Calculated properties

Crystal, Space group, Case, Method, Remark, Result
gas-phase oxidative addition RhCp + H2S → RhHCp(SH), -, -, CCSD(T)//ωB97X-D3(BJ), the same calculation in ωB97M-V missed its lab check on transition metals' reaction enthalpies, reaction enthalpy at 298 K -221.6 kJ/mol
TaN, "P6̄2m, hexagonal", "(101̄0) facet, ε-phase structure, 18.0 Å slab, with a stepped cut in a cell of 2.91 × 10.40 Å", DFT-r2SCAN, r2SCAN probably overstates the clean faces' magnetism; may depend on the slab's thickness, work function (the lower of its 2 distinct values) 4.08 eV; work function (the higher of its 2 distinct values) 4.40 eV
reaction AlCpI2* → AlI2* + (Cp)* on Al/Cu-terminated η2-CuAl(001) (axes b < c < a), -, -, RPBE//rev-vdW-DF2, "this method puts whole depositions too far uphill; an adsorbate's ring lies on the surface, and has nearly left its metal", reaction energy (each species adsorbed separately) -0.02 eV
"hydroxylated α-cristobalite SiO₂(101) (single silanols, 4.9 OH/nm²)", -, "reaction O-H* + GeCl4 + MeNH2 → O-GeCl3* + MeNH2·HCl (first ligand exchange), simulation cell of area 1.63 nm²", r2SCAN+rVV10, -, "change in the cell's outward dipole (after the step, with any gaseous product gone, from the surface before the step) 0.15 e Å"
4H-SiC, -, "(Be_Si + Ti_Si) complex, 4H host, 0 charge state, spin-1 center at hexagonal and quasi-cubic Si sites, symmetry close to Cs", DFT-HSE06, such values missed their lab check; not corrected for spin contamination, zero-field splitting D (spin-spin part only) 2072 MHz; size of the zero-field splitting E (spin-spin part only) 427 MHz
bare (100) face of TiN, -, "S atom (in SH; bonded to H, and to 2 Ti of the surface) of the adsorbed product of the step H2S → SH* + H* (H2S dissociates at a bond to H), at a coverage of 0.86/nm²", RPBE ΔSCF on r2SCAN+rVV10 geometries, "its lab check passed, but had no case like this; the product may have lower forms", "core-level S 2p3/2 binding energy (from the Fermi level, calibrated to one measured line) 161.81 eV"
bare (110)-oriented W, -, "band of the antisymmetric C-H stretch of CH2 bonded to C and Ru (2 modes per cell) at the reacting site after the step Ru(dmbd)(CO)3 → Ru(dmbd)(CO)2* + CO* (dmbd = 2,3-dimethylbutadiene), simulation cell of 1.1 nm²", DFT-PBEsol, the product may have lower forms, mean length of the stretching bonds 1.095 Å
hafnon (HfSiO₄), -, Asᵢ defect, r2SCAN with HSE06 band edges, a lower state may be missing; a charge may not be stable; the carriers may be the host's own; a further charge may be stable, lowest stable charge -5 e
Si3Ge (P-4m2) with S on 6.25% of the Ge sites (7.5×10²⁰ cm⁻³), -, "ordered alloy, periodic array of neutral dopants, at the undoped r2SCAN lattice, no spin-orbit coupling", LAK on r2SCAN geometries, not checked against measurements; its carriers are neither clearly free nor bound; the conduction band edge is ill-defined, shift on doping of the lowest level into which the conduction band edge splits -0.351 eV; spectral weight of the lowest level into which the conduction band edge splits 65 %; shift on doping of the second-lowest level into which the conduction band edge splits 0.207 eV; spectral weight of the second-lowest level into which the conduction band edge splits 24 %
HfO2, Pca21, "Sr on Hf's site next to a vacancy of O, charge +1, spin 1/2, on the O site with 3 Hf at a mean 2.10 Å, about C1 symmetry, nucleus: Hf with 8 O at 2.05 to 2.81 Å, 2.81 Å from the atom with the most spin", DFT-HSE06, this charge is never the stable one; the electron may be partly the host's own; the isotropic part lacks core polarization, isotropic ¹⁷⁷Hf hyperfine coupling a -8.88 MHz; axial ¹⁷⁷Hf hyperfine coupling b (A∥ = a + 2b) -0.38 MHz
"RuO₄ on Si₀.₅Ge₀.₅(100) whose Si–Ge dimers carry OH on Si and H on Ge, alternating sides along the row", -, 0.82 intact molecules per nm², ωB97M-V//r2SCAN+rVV10, "not checked against measurements; one random arrangement of the alloy; at best metastable, as a reacted form is lower in r2SCAN+rVV10; a bond of the surface opens", adsorption energy (negative if bound) -3.66 eV
monoclinic (P21/c) Hf0.5Zr0.5O2 with Y on 12.5% of the cation sites and F on 6.25% of the anion sites, -, "stress-free, one quasi-random Hf14Zr14Y4O60F4 cell", DFT-PBEsol, not checked against measurements, mean optical permittivity 4.86
wurtzite ZnO, -, "C_O defect, spin-polarized, total moment 1 μB at charge state +3 and 0 μB at charge state +2, not the lowest-energy structure but a metastable one at charge state +3", DFT-HSE06, "one charge is never the lowest (negative U); such barriers missed their lab check, and real ones can be far lower", Marcus capture barrier (electron capture at charge +3) 0.09 eV; classical capture barrier from the configuration-coordinate curves (hole capture at charge +2) 0.00 eV; Marcus capture barrier (hole capture at charge +2) 0.00 eV
Ge, Fd-3m, "ordered alloy with Zn on 1 of 16 Ge sites, neutral Ge15Zn cell of symmetry F-43m, in shear on (111) along [11-2], other stresses relaxed", DFT-r2SCAN, on a k-mesh that may miss the band edges, "theoretical band gap (from the highest filled to the lowest empty level, so zero if the guest adds carriers, at 38.5% shear strain) 0.00 eV"
bare β-Si3N4(0001), -, "surface N atom (bonded to 2 Si, and to Ta of the adsorbate; 0.2 Å below the adsorbate-free surface's top heavy atom) beside intact adsorbed TaCl5, coverage 0.67 per nm²", PBEsol ΔSCF on r2SCAN+rVV10 geometries, "its lab check passed, but had no case like this; the surface is metastable, as it has a lower form; partly dissociated, with a bond stretched by over 18%; less sure, as electrons probably drifted into a level that the hole pulls down", "core-level N 1s binding energy (from the vacuum level of the adsorbate-free surface, calibrated to one measured line) 403.62 eV; core-level N 1s binding-energy shift (relative to the substrate's own line) 0.80 eV"
ZrSiO4, I41/amd, "vacancy of Zr, net spin 1 μB at charge -3 and 0 μB at charge -4", r2SCAN + one-dimensional multiphonon theory with HSE06 coupling, "one charge is never the lowest (negative U); the carrier changes its orbital on the way; from an extrapolated curve; near or past the s-wave limit, so it only shows fast capture; such values missed their lab check badly, and real capture can be far faster", direct multiphonon capture cross-section at 300 K (hole capture at charge -4) 3.4e-14 cm²
CdF₂(s), Fm-3m, etch reaction CdF2(s) + 2 CH3OH(g) → Cd(OCH3)2(g) + 2 HF(g), HSE06-D3(BJ)//r2SCAN+rVV10, only r2SCAN+rVV10 has a lab check's verdict, overall reaction energy per atom removed 3.76 eV
"In-Ga-Zn oxide (amorphous, 1:1:2 metal atomic ratio)", -, "18 Ga atoms, defect-free quenched configuration #8", DFT-r2SCAN, not checked against measurements; a learned potential made the glass, "mean initial-state Ga 1s binding-energy shift (of the 16 bonded to 4 O, relative to the mean of all) -0.02 eV"
C, Fd-3m, "N on C's site next to O on C's site, charge 0, spin 1/2, about Cs symmetry, nucleus: O with 2 C at 1.39 Å, part of the defect, 2.01 Å from the atom with the most spin", PBEsol on HSE06 geometries, -, isotropic ¹⁷O hyperfine coupling a -212 MHz; axial ¹⁷O hyperfine coupling b (A∥ = a + 2b) -14.5 MHz; quadrupole coupling eQVzz/h of ¹⁷O -12.0 MHz; net spin on the atom (in its Voronoi cell) 0.106 electrons
AlF₃(s), R-3c, etch reaction AlF3(s) + 2 iPrOH(g) → AlF(OiPr)2(g) + 2 HF(g), RPBE//r2SCAN+rVV10, only r2SCAN+rVV10 has a lab check's verdict, overall reaction energy per atom removed 2.94 eV
adsorbed SiHI₂ on the mixed Ru/Si-terminated (110) surface of CsCl-type RuSi with a precoverage of 5.1 I atoms per nm², -, A = 0.97 nm², optB88-vdW//rev-vdW-DF2, the same calculation in rev-vdW-DF2 missed its lab check on clean surfaces, "formation energy (against HI(g), SiH4(g) and H2(g)) -1.91 eV; change in adsorption energy from the clean surface (positive if weaker) 1.53 eV"
macedonite (PbTiO₃), -, Ba_Pb defect, DD-RSH-CAM, -, only stable charge 0.00 e
zinc-blende GaAs, -, "(Si_As + Sn_Ga) complex, charge 0, atom: As with 3 Ga at 2.45 to 2.47 Å and 1 Sn at 2.61 Å, 2.6 Å from the defect", PBEsol ΔSCF on r2SCAN geometries, such values missed their lab check; one k-point can split like atoms by about 0.3 eV, core-level As 3d binding-energy shift (relative to the perfect crystal) 0.15 eV
"hydroxylated hexagonal La2O3(0001), with 10.0 OH per nm²", -, "C atom (in C4H13HfN2O; bonded to 3 H and N; one of 4 alike) of the adsorbed product of the step O-Hf(NMe2)3* + H2O → O-Hf(NMe2)2(OH)* + HNMe2 (earlier: Hf(NMe2)4 binds at O-H and loses NMe2 as HNMe2), coverage 0.83 per nm²", r2SCAN ΔSCF on r2SCAN+rVV10 geometries, "not checked against measurements; one of several forms of this termination; the surface is metastable, as it has a lower form; the product may have lower forms; a little less sure, as it converged slowly", "core-level C 1s binding-energy shift (relative to C bonded to 3 H and N in gaseous Hf(NMe2)4, a mean over 8 such atoms) -1.95 eV; final-state (screening) part of the C 1s shift (relative to C bonded to 3 H and N in gaseous Hf(NMe2)4, a mean over 8 such atoms) -0.92 eV"
amorphous In-Zn-O with In:Zn = 2:1, -, "O atom (bonded to 3 In; 3.88 Å from the defect) at an O vacancy holding two H (charge +2; as one H on metal and a hydroxyl; the missing O was bonded to 2 In and 2 Zn; nearest metals Zn at 2.2 Å, In at 2.2 Å, Zn at 2.3 Å, In at 2.6 Å and In at 2.9 Å)", LAK on r2SCAN geometries, such values missed their lab check; a learned potential made the glass; includes a lasting rearrangement of the glass, quadrupole coupling C_Q of ¹⁷O 3.28 MHz
amorphous In-Zn-O with In:Zn = 1:2, -, "O atom (neighbours Zn at 1.99 Å (which has 4 O), In at 2.14 Å (6 O), In at 2.17 Å (6 O), In at 2.17 Å (5 O)), defect-free quenched configuration #1, spectral broadening 1 eV, measured ZnO peak used as the energy calibration standard", r2SCAN with a full core hole, such values missed their lab check; a learned potential made the glass, onset of the O K-edge absorption (where the cross-section reaches 0.25 Mb) 531.81 eV; centroid of the O K-edge absorption (over 528 to 548 eV) 538.50 eV; peak energy of the O K-edge absorption (1st of 2 peaks) 534.5 eV; peak energy of the O K-edge absorption (2nd of 2 peaks) 538.5 eV
protolytic ligand substitution of RhF₆(g) with HN(CH₃)₂(g) that produces Rh(N(CH₃)₂)F₅(g) and releases HF(g), -, -, transition-state theory with Eckart tunneling on r2SCAN-D4//ωB97X-D3(BJ), "the same calculation in ωB97M-V missed its lab check on rates; in ωB97M-V at 300 °C it's limited by collisions, so only an upper bound; needs a change of spin, so may be far slower; overstated, as the saddle lies below the reactants", "log10 of the rate constant in cm³ molecule⁻¹ s⁻¹ (100 °C, quartet path, high-pressure limit) -9.4; log10 of the rate constant in cm³ molecule⁻¹ s⁻¹ (200 °C, quartet path, high-pressure limit) -9.4; log10 of the rate constant in cm³ molecule⁻¹ s⁻¹ (300 °C, quartet path, high-pressure limit) -9.4; log10 of the rate constant in cm³ molecule⁻¹ s⁻¹ (400 °C, quartet path, high-pressure limit) -9.4"
Ca/Zr co-substituted wurtzite AlN with cation-site fractions of 16.7% Ca and 16.7% Zr, -, "film orientation (0001), 0% biaxial strain, single quasi-random Al₃₂Ca₈Zr₈N₄₈ supercell, lowest unconstrained path located for switching 48 formula units", HSE06 on r2SCAN+rVV10 geometries, -, theoretical band gap (at the transition state) 3.03 eV
V_Al near the interface of coherently strained Al₀.₂₅Ga₀.₇₅N on GaN(0001), -, "1.0 Å into Al₀.₂₅Ga₀.₇₅N from interface 2, N-face GaN (0001̄) / Al₀.₂₅Ga₀.₇₅N, 4-fold N coordination", DFT-HSE06, one site in one model; this method missed its lab check, vertical level above valence band of GaN (charge 0 to -1) 1.94 eV; relaxation energy after the vertical transition (charge 0 to -1) 0.56 eV; vertical level above valence band of GaN (charge -1 to 0) 0.90 eV; relaxation energy after the vertical transition (charge -1 to 0) 0.48 eV; mass-weighted displacement ΔQ between the charge states (0/-1) 1.8 amu^½ Å
Ru(0001) (clean surface), -, "ordered monolayer of the phosphonic acid C6H2F5O3P (R-PO(OH)2 → RPO3H* + ½ H2, R = pentafluorophenyl), molecules packed at 3.17 per nm², 2 to a cell", rev-vdW-DF2, not checked against measurements, "reaction energy per molecule (from the uncoated surface and the gas, negative if favourable) -2.50 eV; reaction energy per area (from the uncoated surface and the gas, negative if favourable) -7.9 eV/nm²; work function of the uncoated surface 5.37 eV"
AuAl₂, "Fm3̄m, cubic", "Ga dissolved, element-rich limits at μi = μi(pure element) or where a vacancy formation energy reaches zero, other compounds neglected", PBEsol on r2SCAN geometries, the same calculation in r2SCAN missed its lab check, "equilibrium activation energy of diffusion by Al vacancies, from its most stable site (Au-rich) 2.13 eV; equilibrium activation energy of diffusion by Al vacancies, from its most stable site (Al-rich) 3.09 eV"
the reaction CH3CH(CH3)NCHCH3* → CH3CH(CH3)NCCH3* + H* on Ni/Si-terminated NiSi(010) (axes b < a < c), -, -, optB88-vdW//rev-vdW-DF2, not checked against measurements, reaction energy (each species adsorbed separately) -0.04 eV